mono-I-terminated Ge(100)-(2×1) (one I bonded to each dimer atom), etch step (*Ge)2(*GeI)GeI + H(g) → Ge-H-Ge, with the radical bridging the two atoms whose bond has parted (H• breaking the Ge-Ge dimer bond), simulation cell with a 1.28 nm² cross-section parallel to the surface by r²SCAN+rVV10 (remark: its electronic state is in doubt) => new germanium–hydrogen bond length in the product 1.70 angstrom
dimerized Si0.5Ge0.5(100)-(2×1) with all dimer atoms singly capped by hydrogen, etch step (*Ge)(*Si)(*SiH)GeH + H(g) → (*Ge)(*SiH)GeH2 + *Si• (H• breaking the Ge-Si back bond, from the Ge side), at a site with one Ge that starts bonded to H at 1.54, Si at 2.40, Si at 2.46 and Ge at 2.44 Å, whose 2.40 Å bond breaks, 1.22 nm² cell by r²SCAN+rVV10 (remark: one random arrangement of the alloy) => interatomic distance between the newly bonded Ge and H atoms in the product 1.55 angstrom